Q: What does r2SCAN + Boltzmann transport with a constant mean free path give for Hg1 P1 Pt5 (space group P4/mmm, No. 123) (DFT-r2SCAN optimised crystal structure) (remark: this method missed its lab check; a component's sign depends on the scattering that is assumed)?
A: The ordinary weak-field Hall coefficient at 295 K (negative if electron-like) (field along a) is 4.60 ×10⁻¹⁰ m³/C, the ordinary weak-field Hall coefficient at 295 K (negative if electron-like) (field along c) is 2.42 ×10⁻¹⁰ m³/C and the ordinary weak-field Hall coefficient at 295 K (negative if electron-like) (averaged over directions) is 3.87 ×10⁻¹⁰ m³/C.

Q: What does scalar-relativistic PBE0 give for an isolated pair of neutral Al and Ar atoms (lowest electronic state found, classical scattering by the repulsive part of the potential, by centre-of-mass energy) (remark: not checked against measurements)?
A: The momentum-transfer cross section (at 100 eV) is 3.28 Å², the momentum-transfer cross section (at 300 eV) is 1.67 Å², the momentum-transfer cross section (at 1000 eV) is 0.736 Å² and the momentum-transfer cross section (at 3000 eV) is 0.305 Å².